Computed values

Task: estimate the r2SCAN with HSE06 band edges result for Al replacing Mg (Al_Mg) in Mg2SiO4 (Fd-3m, #227) (growth conditions giving the lowest defect formation energy) (remark: further charges may be stable).
Answer: energy of formation for net charge +1 with the electron chemical potential at the VBM -3.66 eV and energy of formation for net charge 0 with the electron chemical potential at the VBM 2.82 eV

Q: What does r2SCAN with HSE06 band edges give for a Mo self-interstitial (Mo_i) in scheelite-type CaMoO4 (growth conditions giving the lowest defect formation energy) (remark: further charges may be stable)?
A: The energy of formation for net charge +1 with the electron chemical potential at the VBM is -1.21 eV.

Task: estimate the r2SCAN with HSE06 band edges result for Br on Se's site in BaAgSeF (P4/nmm) (in the growth that favours it most) (remark: further charges may be stable).
Answer: energy of formation for net charge +1 with the electron chemical potential at the VBM -0.02 eV

Q: What does r2SCAN with HSE06 band edges give for Ti replacing Al (Ti_Al) in strontium aluminum oxide SrAl4O7 (C2/c, #15) (Wyckoff site 8f, x = 0.17, y = 0.09, z = 0.79, optimal growth conditions for forming this defect)?
A: The energy of formation for net charge 0 with the electron chemical potential at the VBM is 1.31 eV.

Q: What does r2SCAN with HSE06 band edges give for Ho replacing Ba (Ho_Ba) in barium zirconium nitride BaZrN2 (P4/nmm, #129) (growth conditions giving the lowest defect formation energy) (remark: further charges may be stable)?
A: The energy of formation for net charge +1 with the electron chemical potential at the VBM is -0.24 eV.

Q: What does r2SCAN with HSE06 band edges give for B replacing Hf (B_Hf) in baddeleyite-type HfO2 (growth conditions giving the lowest defect formation energy)?
A: The energy of formation for net charge +3 with the electron chemical potential at the VBM is 0.87 eV, the energy of formation for net charge +2 with the electron chemical potential at the VBM is 1.77 eV, the energy of formation for net charge +1 with the electron chemical potential at the VBM is 2.64 eV, the energy of formation for net charge 0 with the electron chemical potential at the VBM is 2.89 eV and the energy of formation for net charge -1 with the electron chemical potential at the VBM is 4.02 eV.

Task: estimate the r2SCAN with HSE06 band edges result for an O antisite on the N site (O_N) in Hf3O3N2 (Cm, #8) (2a site (0.16, 0, 0.51), most favorable growth conditions for the defect) (remark: further charges may be stable).
Answer: energy of formation for net charge +1 with the electron chemical potential at the VBM -2.56 eV

Q: What does r2SCAN with HSE06 band edges give for Sb replacing Ge (Sb_Ge) in SrAl2GeO6 (C2/c, #15) (growth conditions giving the lowest defect formation energy)?
A: The energy of formation for net charge +1 with the electron chemical potential at the VBM is -1.43 eV, the energy of formation for net charge 0 with the electron chemical potential at the VBM is 1.42 eV and the energy of formation for net charge -1 with the electron chemical potential at the VBM is 4.85 eV.